Simulation summary

Formula  Symmetry  Functional  Result
GaCoSc₄  C2/c, no. 15  r²SCAN  principal EFG component Vzz at the Co site -2.70 ×10²¹ V/m²; cobalt electric field gradient (EFG) asymmetry parameter 0.11; size of the Co NMR quadrupolar coupling CQ 27.4 MHz; highest-frequency Co NQR line 5.87 MHz; principal EFG component Vzz at the Ga site 7.39 ×10²¹ V/m²; gallium electric field gradient (EFG) asymmetry parameter 0.41
TaSc₂MgN₄  P2/m, no. 10  r²SCAN  Sc 3d partial density of states at the Fermi level per eV per Sc atom 0.21; Ta 5d partial density of states at the Fermi level per eV per Ta atom 0.49; N 2p partial density of states at the Fermi level per eV per N atom 0.061
Bi₃Sn₃La₁₀  P6̄2m, no. 189  r²SCAN  Sn 5p orbital occupancy per atom 3.0; DOS-weighted average of E − EF over occupied Sn 5p states -1.59 eV; Bi 6s orbital occupancy per atom 1.6; DOS-weighted average of E − EF over occupied Bi 6s states -10.93 eV; Bi 6p orbital occupancy per atom 3.6; DOS-weighted average of E − EF over occupied Bi 6p states -2.54 eV
Ag₁₀LaBa  Pmmm, no. 47  r²SCAN  interband ε2 at 3 eV 4.0; interband ε2 at 5 eV 4.9
BiSr₂Cs₂P  P4mm, no. 99  r2SCAN+rVV10 shifted to the HSE06 gap  long-wavelength refractive index 2.49; high-frequency relative permittivity 6.22; 589 nm refractive index 3.09; birefringence Δn at long wavelengths 0.040; Δn at 589 nm 0.133; photon energy at which the direct absorption coefficient reaches 1 μm⁻¹ 1.95 eV
rutile FeF₂  P4₂/mnm, no. 136  r2SCAN+U  Fe–F nearest-neighbor distance 2.00 Å
Zn₃NaK₄F₁₂  Im3̄m, no. 229  r²SCAN  average net Bader charge per K atom 0.90 e; average net Bader charge per Na atom 0.90 e; average net Bader charge per Zn atom 1.60 e; average net Bader charge per F atom -0.77 e
ZnCo₂B  C2/m, no. 12  r²SCAN  modulus of rigidity 95.8 GPa; Young's modulus 246 GPa; Poisson's ratio ν 0.28; density 8.15 g/cc; K 190 GPa; elastic anisotropy index Aᵁ 0.30
Ba3CuNb2O9  C2/m  HSE06  theoretical Eg^dir 3.62 eV
Ta₂CAs  R3m, no. 160  r²SCAN  bare Drude plasma energy 5.90 eV; minimum principal-axis bare plasma energy ħω_p,min 5.72 eV; energy of the lowest-lying plasmon 22.36 eV; αs (opaque sample) 44 %; visible transmittance T_vis at a film thickness of 10 nm 27 %; hyperbolic bandwidth 0.00 eV
CuCeBaSe₃  Cmcm, no. 63  r2SCAN+rVV10  average net Bader charge per Ba atom 1.46 e; average net Bader charge per Ce atom 1.77 e; average net Bader charge per Cu atom 0.29 e; average net Bader charge per Se atom -1.17 e
VPdK₂S₄  Fddd, no. 70  r2SCAN+rVV10  Pd 4d partial density of states at the Fermi level per eV per Pd atom 1.28; V 3d partial density of states at the Fermi level per eV per V atom 0.49; S 3p partial density of states at the Fermi level per eV per S atom 0.61